ZrW₂Mo (P2/m) by EAM (force field) (remark: without LO-TO splitting) => highest zone-center phonon 266 cm-1